DFT results

Crystal; Symmetry; Functional; Bulk elastic modulus [GPa]
ordered TaAs1.25P0.75; P1, #1; PET-OMAD-S (machine-learned potential); 145